First-principles data

amorphous In-Ga oxide (In:Ga = 2:1), O atom (bonded to 1 In and 2 Ga; 2.71 Å from the defect) at an O vacancy holding one H (charge -1; as H on metal; the missing O was bonded to 1 In and 2 Ga; nearest metals Ga at 1.7 Å, Ga at 1.9 Å, In at 1.9 Å, In at 3.2 Å and In at 3.3 Å) by DFT (r2SCAN) (remark: not checked against measurements; a learned potential made the glass; it may ionize in a larger cell; metals trap two of the electrons, and in HSE06 such forms are almost never as stable as charge +1; without the cell's charged background, about 0.2 eV higher per unit of positive charge; with the core hole its sign may differ) -> initial-state O 1s core-level shift (CLS) from the mean O binding energy in the defect-free film 0.03 eV, initial-state O 1s core-level binding energy shift relative to the same atom in the defect-free structure 0.30 eV
a-In-Ga-O (cation ratio In:Ga = 3:1), O atom (bonded to 2 In and 1 Ga; to 3 In and 1 Ga without the defect; 2.70 Å from the defect) at an O vacancy (charge +2; the missing O was bonded to 2 In and 1 Ga; nearest metals Ga at 2.1 Å, In at 2.5 Å, In at 2.7 Å, In at 3.1 Å and In at 3.2 Å) by DFT (r2SCAN) (remark: not checked against measurements; a learned potential made the glass; without the cell's charged background, about 0.2 eV higher per unit of positive charge; with the core hole its sign may differ) -> initial-state O 1s core-level shift (CLS) from the mean O binding energy in the defect-free film -0.06 eV, initial-state O 1s core-level binding energy shift relative to the same atom in the defect-free structure -0.04 eV
non-crystalline In–Ga–Zn oxide with [In]:[Ga]:[Zn] = 1:3:6, O atom (bonded to 1 In, 1 Ga and 1 Zn; 2.70 Å from the defect) at interstitial H (charge -1; as H on metal; nearest metals Zn at 1.7 Å, Ga at 1.9 Å, Ga at 2.8 Å, In at 2.8 Å and Zn at 2.9 Å) by DFT (r2SCAN) (remark: not checked against measurements; a learned potential made the glass; usually not the lowest form at this charge; without the cell's charged background, about 0.2 eV higher per unit of positive charge; with the core hole its sign may differ) -> initial-state O 1s core-level shift (CLS) from the mean O binding energy in the defect-free film -0.21 eV, initial-state O 1s core-level binding energy shift relative to the same atom in the defect-free structure 0.06 eV
a-Ga-Zn-O (cation ratio Ga:Zn = 2:1), O atom (bonded to 3 Ga and 1 Zn; to 2 Ga and 1 Zn without the defect; 3.94 Å from the defect) at an O vacancy (charge +2; the missing O was bonded to 2 Ga and 1 Zn; nearest metals Ga at 1.9 Å, Ga at 2.1 Å, Zn at 2.5 Å, Ga at 3.4 Å and Ga at 3.5 Å) by DFT (r2SCAN) (remark: not checked against measurements; a learned potential made the glass; without the cell's charged background, about 0.2 eV higher per unit of positive charge; with the core hole its sign may differ) -> initial-state O 1s core-level shift (CLS) from the mean O binding energy in the defect-free film 0.90 eV, initial-state O 1s core-level binding energy shift relative to the same atom in the defect-free structure 0.80 eV
a-In-Zn-O (cation ratio In:Zn = 1:3), O atom (bonded to 2 In and 2 Zn; 3.11 Å from the defect) at an O vacancy holding two H (charge +2; as one H on metal and a hydroxyl; the missing O was bonded to 1 In and 3 Zn; nearest metals In at 1.9 Å, Zn at 2.2 Å, Zn at 2.2 Å, Zn at 2.3 Å and In at 3.3 Å) by DFT (r2SCAN) (remark: not checked against measurements; a learned potential made the glass; without the cell's charged background, about 0.2 eV higher per unit of positive charge; with the core hole its sign may differ) -> initial-state O 1s core-level shift (CLS) from the mean O binding energy in the defect-free film 0.53 eV, initial-state O 1s core-level binding energy shift relative to the same atom in the defect-free structure 0.01 eV
a-Ga-Zn-O (cation ratio Ga:Zn = 5:1), O atom (bonded to 3 Ga; 3.65 Å from the defect) at interstitial H (charge -1; as a hydroxyl; nearest metals Ga at 2.2 Å, Zn at 2.5 Å, Ga at 2.5 Å, Ga at 2.7 Å and Ga at 3.1 Å) by DFT (r2SCAN) (remark: not checked against measurements; a learned potential made the glass; metals trap two of the electrons; includes a lasting rearrangement of the glass; without the cell's charged background, about 0.2 eV higher per unit of positive charge; with the core hole its sign may differ) -> initial-state O 1s core-level shift (CLS) from the mean O binding energy in the defect-free film -0.56 eV, initial-state O 1s core-level binding energy shift relative to the same atom in the defect-free structure -0.30 eV
a-In-Zn-O (cation ratio In:Zn = 2:1), O atom (bonded to 3 In and 1 Zn; 3.90 Å from the defect) at interstitial H (charge +1; as a hydroxyl; nearest metals In at 2.7 Å, In at 2.8 Å, Zn at 2.8 Å, In at 2.9 Å and In at 3.1 Å) by DFT (r2SCAN) (remark: not checked against measurements; a learned potential made the glass; without the cell's charged background, about 0.2 eV higher per unit of positive charge; with the core hole its sign may differ) -> initial-state O 1s core-level shift (CLS) from the mean O binding energy in the defect-free film 0.15 eV, initial-state O 1s core-level binding energy shift relative to the same atom in the defect-free structure -0.01 eV
a-In-Zn-O (cation ratio In:Zn = 5:1), O atom (bonded to 4 In; 3.10 Å from the defect) at interstitial H (charge +1; as a hydroxyl; nearest metals In at 2.7 Å, Zn at 2.7 Å, In at 2.8 Å, In at 2.9 Å and In at 3.2 Å) by DFT (r2SCAN) (remark: not checked against measurements; a learned potential made the glass; includes a lasting rearrangement of the glass; without the cell's charged background, about 0.2 eV higher per unit of positive charge; with the core hole its sign may differ) -> initial-state O 1s core-level shift (CLS) from the mean O binding energy in the defect-free film -0.35 eV, initial-state O 1s core-level binding energy shift relative to the same atom in the defect-free structure -0.10 eV